Task: estimate the transition-state theory on optB88-vdW//r²SCAN+rVV10 result for the reaction Hf(NMe2)4 → HfC8H24N4(H)* (in which the surface's O-H bond parts, with what it took from the surface in brackets; Hf(NMe2)4 = tetrakis(dimethylamido)hafnium) at a full inhibitor layer of isopropanol (bound by iPrOH + OH* → C3H7O* + H2O; 5.0 per nm²), less one molecule per cell, on amorphous HfO2 film surface with an areal OH density of 6.7/nm² (1.19 nm² cell, gas at 10 Pa) (remark: not checked against measurements; one patch of a glass that a learned potential made; the product can fall back, so it assumes a further step that takes 1 s; with estimated vibrations).
Answer: log10(net TOF / s⁻¹) at 150 °C, without competing reactions -22.3, log10(net TOF / s⁻¹) at 250 °C, without competing reactions -22.1 and log10(net TOF / s⁻¹) at 350 °C, without competing reactions -21.8

Q: What does RPBE//r²SCAN+rVV10 give for the reaction WCl4* + H2 → WHCl3* + HCl on TiN(111) covered by a full O layer sitting where the next N layer would be, one-third H-terminated, with the O-WCl4* formed by O-H* + WCl5 → O-WCl4* + HCl (0.93 nm² cell) (remark: not checked against measurements; the precursor's own reaction is doubtful)?
A: The energy of the adsorbed products relative to the separated reactants is 1.13 eV, the ΔE_rxn (separated reactants → separated products) is 0.87 eV and the gaseous product desorption energy is -0.25 eV.

Task: estimate the transition-state theory on rev-vdW-DF2//r²SCAN+rVV10 result for tetrakis(ethylmethylamido)hafnium adsorbed on Mo(110)-(2×1)-O (0.5 ML, threefold hollow sites) (1.12 nm² cell) (remark: not checked against measurements; crowded by its periodic images).
Answer: activation energy of non-dissociative desorption at 250 °C (Arrhenius) 2.19 eV, log10 k_des (k_des in s⁻¹) for desorption of the intact molecule at 150 °C -2.0, log10 k_des (k_des in s⁻¹) for desorption of the intact molecule at 250 °C 3.0, log10 k_des (k_des in s⁻¹) for desorption of the intact molecule at 350 °C 6.4 and log10 k_des (k_des in s⁻¹) for desorption of the intact molecule at 450 °C 8.8

Task: estimate the transition-state theory on rev-vdW-DF2//r²SCAN+rVV10 result for the reaction Hf(NMe2)4 → Hf(NMe2)3* + NMe2* (Hf(NMe2)4 = tetrakis(dimethylamido)hafnium) at a full inhibitor layer of butyltrihydroxysilane (bound by Si(nBu)(OH)3 → SiC4H11O3* + ½ H2; 5.4 per nm²) on bare Cu(111) (1.48 nm² cell, gas at 10 Pa) (remark: not checked against measurements; a surface atom is drawn up, over an unknown barrier; from a constrained structure, not a true saddle; its electronic state is in doubt; the final products' energy is unknown; the reference layer relaxed to a lower form; with estimated vibrations).
Answer: log10(net TOF / s⁻¹) at 150 °C, without competing reactions -45.0, log10(net TOF / s⁻¹) at 250 °C, without competing reactions -37.4 and log10(net TOF / s⁻¹) at 350 °C, without competing reactions -32.2

Q: What does r²SCAN+rVV10 give for the reaction Ru(acac)(CO)2* + H2 → RuH(CO)2* + Hacac on amorphous Al2O3 with 7.2 OH per nm², carrying the product of O-H* + Ru(acac)2(CO)2 → O-Ru(acac)(CO)2* + Hacac (2.22 nm² cell) (remark: not checked against measurements; one patch of a glass that a learned potential made; the slab has a lower form)?
A: The barrier height measured from the adsorbed state is 0.99 eV, the transition-state energy referenced to the reactants at infinite separation is 0.21 eV, the energy of the adsorbed products relative to the separated reactants is -0.59 eV, the ΔE_rxn (separated reactants → separated products) is 0.37 eV, the overall reaction energy, separated reactants to separated products (annealed surface) is 0.23 eV and the gaseous product desorption energy is 0.96 eV.

Task: estimate the rev-vdW-DF2//r²SCAN+rVV10 result for the reaction Mo(cht)(CO)3 → Mo(cht)(CO)2* + CO* (Mo(cht)(CO)3 = tricarbonyl(cycloheptatriene)molybdenum) at a full inhibitor layer of ethanol (bound by EtOH → C2H5O* + ½ H2; 6.7 per nm²) on W(110) (clean surface) (1.48 nm² cell) (remark: not checked against measurements; a higher saddle may lie on the way; other bonds change too; the inhibitors move aside, over an unknown barrier; the top is only an upper limit; the top may be a constrained point on the way into the layer).
Answer: transition-state energy referenced to the reactants at infinite separation 2.94 eV and change in transition-state energy on inhibition, inhibited minus uninhibited, most favourable site on each surface 8.16 eV

Task: estimate the transition-state theory on optB88-vdW//r²SCAN+rVV10 result for HfCl4 adsorbed on a full inhibitor layer of (tert-butyl)(dimethylamino)dimethylsilane (bound by SiMe2(tBu)(NMe2) + H* → SiC6H15* + C2H7N; 2.1 per nm²), less one molecule per cell, on amorphous SiO2 film surface with an areal OH density of 4.1/nm² (1.45 nm² cell) (remark: not checked against measurements; one patch of a glass that a learned potential made; the slab has a lower form; with estimated vibrations).
Answer: activation energy of non-dissociative desorption at 250 °C (Arrhenius) 1.18 eV, log10 k_des (k_des in s⁻¹) for desorption of the intact molecule at 150 °C 4.0, log10 k_des (k_des in s⁻¹) for desorption of the intact molecule at 250 °C 6.7 and log10 k_des (k_des in s⁻¹) for desorption of the intact molecule at 350 °C 8.5

Task: estimate the transition-state theory on r²SCAN+rVV10 result for the reaction Si-H* + MoO2Cl2 → Si-(MoO2Cl2·H)* on Si(100)-(2×1) surface with one NH2 and one H per dimer and all NH2 groups aligned on one side of the row (1.18 nm² cell, gas at 10 Pa) (remark: this method missed its lab check on sticking probabilities; an approximate top, which may be no true saddle; the product can fall back, so it assumes a further step that takes 1 s).
Answer: log10(net TOF / s⁻¹) at 150 °C, without competing reactions -0.3, log10(net TOF / s⁻¹) at 250 °C, without competing reactions -2.9, log10(net TOF / s⁻¹) at 350 °C, without competing reactions -4.8 and log10(net TOF / s⁻¹) at 450 °C, without competing reactions -6.2

Q: What does rev-vdW-DF2//r²SCAN+rVV10 give for the reaction Mo(cht)(CO)3 → Mo(cht)(CO)2* + CO (Mo(cht)(CO)3 = tricarbonyl(cycloheptatriene)molybdenum) on W native oxide, modeled as a-WO3 with 4.1 OH/nm² (1.46 nm² cell) (remark: not checked against measurements; one patch of a glass that a learned potential made; the path was followed in a higher electronic state)?
A: The energy of the adsorbed products relative to the separated reactants is 0.73 eV.

Task: estimate the r²SCAN+rVV10 result for the reaction Co(CO)3(NO) → O* + C3CoNO3* on Co(0001) (clean surface) (0.84 nm² cell).
Answer: d_TS(N–O) of the bond cleaved in the reaction 1.63 Å and lower limit of the transition-state imaginary frequency 483 cm-1

Q: What does transition-state theory on optB88-vdW//r²SCAN+rVV10 give for the reaction C5H4N* + H2O → pyridine + OH* at a full inhibitor layer of pyridine (bound by pyridine → C5H4N* + ½ H2; 4.2 per nm²) on Pt(111) (clean surface) (1.67 nm² cell, gas at 10 Pa) (remark: r2SCAN+rVV10 missed its lab check on layers' densities and losses)?
A: The Arrhenius activation energy referenced to the adsorbed state at 250 °C is 1.55 eV, the decadic logarithm of the rate coefficient in s⁻¹ for reaction out of the adsorbed state at 250 °C is -4.1, the log10 of the backward rate constant (s⁻¹) at 250 °C is 8.0, the Arrhenius activation energy of the gaseous product's desorption step, 250 °C is 0.50 eV, the log10 k_des (k_des in s⁻¹) for the gaseous product at 250 °C is 12.8 and the log10 of the reactive uptake coefficient at 250 °C is -16.9.

Task: estimate the r²SCAN+rVV10 result for the reaction Cl* + HfCp(NMe2)3 → NMe2* + Hf(C5H5)Cl(NMe2)2 (HfCp(NMe2)3 = (cyclopentadienyl)tris(dimethylamido)hafnium) on β-Si3N4(0001) terminated with 6.0 Cl/nm² and 6.0 NH/nm² (1.50 nm² cell).
Answer: d_TS(Hf–Cl) of the bond formed in the reaction 2.74 Å, d_TS(N–Si) of the bond formed in the reaction 2.30 Å, d_TS(Cl–Si) of the bond cleaved in the reaction 2.31 Å, d_TS(Hf–N) of the bond cleaved in the reaction 2.34 Å, lower limit of the transition-state imaginary frequency 43 cm-1 and ZPE(TS) − ZPE(separated reactants) 0.16 eV

Task: estimate the transition-state theory on HSE06-D3(BJ)//r²SCAN+rVV10 result for the reaction C4H10O3P* + H2O → BuPO3H2 + OH* at a full inhibitor layer of butylphosphonic acid (bound by BuPO3H2 + OH* → PC4H10O3* + H2O; 3.4 per nm²) on OH-terminated a-MoO3 (4.1 OH/nm²) as a model for molybdenum native oxide (1.46 nm² cell, gas at 10 Pa) (remark: r2SCAN+rVV10 missed its lab check on layers' densities and losses; from a constrained structure, not a true saddle; one patch of a glass that a learned potential made; with estimated vibrations).
Answer: Arrhenius activation energy referenced to the adsorbed state at 250 °C 1.17 eV, decadic logarithm of the rate coefficient in s⁻¹ for reaction out of the adsorbed state at 250 °C 2.9 and log10 of the reactive uptake coefficient at 250 °C -9.6

Task: estimate the HSE06-D3(BJ)//r²SCAN+rVV10 result for the reaction MoO2Cl2 → MoO2Cl* + Cl* at a full inhibitor layer of (dimethylamino)trimethylsilane (bound by SiMe3(NMe2) + H* → SiC3H9* + C2H7N; 2.8 per nm²) on hydroxylated wz-ZnO(0001) slab with a bridging OH surface density of 5.6 nm⁻² (1.44 nm² cell) (remark: not checked against measurements; the polar slab has an unscreened field; the top may be a constrained point on the way into the layer).
Answer: transition-state energy referenced to the reactants at infinite separation 0.12 eV and change in transition-state energy on inhibition, inhibited minus uninhibited, most favourable site on each surface 3.78 eV

Q: What does transition-state theory on optB88-vdW//r²SCAN+rVV10 give for the reaction O-H* + HfCl4 → O-HfCl3* + HCl on GaN(0001) with three OH and one H2O per four surface Ga atoms (1.05 nm² cell, gas at 10 Pa) (remark: r2SCAN+rVV10 missed its lab check on sticking probabilities; a lower path may exist; includes a surface proton's move; other bonds change too; the polar slab has an unscreened field; the slab has a lower form)?
A: The log10(net TOF / s⁻¹) at 150 °C, without competing reactions is 4.2, the log10(net TOF / s⁻¹) at 250 °C, without competing reactions is 4.1, the log10(net TOF / s⁻¹) at 350 °C, without competing reactions is 4.1 and the log10(net TOF / s⁻¹) at 450 °C, without competing reactions is 4.0.

Task: estimate the transition-state theory on r²SCAN+rVV10 result for the reaction Ru(dmpd)* + H2 → RuH(dmpd)* + H* (with that H on an atom that held the fragment) on product state of O-H* + Ru(dmpd)2 → O-Ru(dmpd)* + Hdmpd on amorphous Ta2O5 with 4.7 OH per nm² (1.27 nm² cell, gas at 10 Pa) (remark: not checked against measurements; a lower path may exist; an unconfirmed saddle; one patch of a glass that a learned potential made; the adsorbed and transition states count from slightly different forms of the surface; the precursor's own reaction is doubtful; the product can fall back, so it assumes a further step that takes 1 s; the slab has a lower form; with estimated vibrations).
Answer: log10(net TOF / s⁻¹) at 150 °C, without competing reactions -19.3, log10(net TOF / s⁻¹) at 250 °C, without competing reactions -17.5, log10(net TOF / s⁻¹) at 350 °C, without competing reactions -16.3 and log10(net TOF / s⁻¹) at 450 °C, without competing reactions -15.5

Q: What does transition-state theory on rev-vdW-DF2//r²SCAN+rVV10 give for the reaction Si-H* + MoO2Cl2 → Si-Cl* + MoHO2Cl on hydrogen-passivated Si0.5Ge0.5(100)-(2×1) surface with a single H on every dimer atom (1.22 nm² cell, gas at 10 Pa) (remark: this method missed its lab check on sticking probabilities; one random arrangement of the alloy; with estimated vibrations)?
A: The log10(net TOF / s⁻¹) at 150 °C, without competing reactions is -6.9, the log10(net TOF / s⁻¹) at 250 °C, without competing reactions is -5.7, the log10(net TOF / s⁻¹) at 350 °C, without competing reactions is -4.8 and the log10(net TOF / s⁻¹) at 450 °C, without competing reactions is -4.2.

Task: estimate the r²SCAN+rVV10 result for the reaction HfCp(NMe2)3 → C11H22HfN3* + H* (by C-H scission, on the surface's metal atoms; HfCp(NMe2)3 = (cyclopentadienyl)tris(dimethylamido)hafnium) on Ru(0001), with a quarter layer of O in hcp hollows (2×2) (1.01 nm² cell) (remark: crowded by its periodic images).
Answer: d_TS(C–H) of the bond cleaved in the reaction 1.47 Å, lower limit of the transition-state imaginary frequency 752 cm-1 and ZPE(TS) − ZPE(separated reactants) -0.16 eV

Task: estimate the r²SCAN+rVV10 result for H2 adsorbed on wurtzite CoO(0001) with 5.7 bridging OH per nm² (a model of cobalt's native oxide), carrying the product of RuCp2 → C10H9Ru* + H* (by C-H scission, and then H2O leaves to the gas, taking the surface's OH with it) (1.40 nm² cell) (remark: the precursor's own reaction is doubtful).
Answer: supercell dipole moment change due to adsorption, positive when the positive end points to the vacuum 0.00 e Å, zero-point correction to the adsorption energy, ΔE_ZPE 0.06 eV and entropy of adsorption in the harmonic approximation at 250 °C and 1 bar -78 J/(mol K)